crystal, space group, system, theory, remark, result
Si2CN4, Aea2, Pt on C's site, r²SCAN, -, "nearest-neighbour distance d_NN of Pt (neighbour: N), charge +1 1.71 Å; Pt displacement from the ideal lattice site, charge state +1 0.77 Å; nearest-neighbour distance d_NN of Pt (neighbour: N), charge 0 1.70 Å; Pt displacement from the ideal lattice site, charge state 0 0.36 Å; nearest-neighbour distance d_NN of Pt (neighbour: N), charge -1 1.75 Å; Pt displacement from the ideal lattice site, charge state -1 0.44 Å"
monoclinic YAl3N4 (yttrium aluminum nitride), No. 8, "platinum in an interstitial position (Pt_i), alloy with ordered site occupancies", HSE, this charge state isn't settled, "nearest-neighbour distance d_NN of Pt (neighbour: N), charge +4 2.17 Å; nearest-neighbour distance d_NN of Pt (neighbour: N), charge +2 1.86 Å; nearest-neighbour distance d_NN of Pt (neighbour: N), charge +1 1.89 Å; nearest-neighbour distance d_NN of Pt (neighbour: N), charge 0 1.96 Å; nearest-neighbour distance d_NN of Pt (neighbour: Al), charge -3 2.33 Å"